Simulation summary

1. BiSbSe2Te (space group C2/m), two-dimensional crystal, 1 layer: PBE+D3(BJ) conduction band minimum below the vacuum level 4.7 eV
2. AlGa2As3 (space group P3m1), Si substitutional on Ga (Si_Ga) (site 1 of 2), 1 in 8: LDA (remark: doubtful) total spin magnetic moment of the cell 0.000 μB, largest single-site spin moment (m_max) 0.000 μB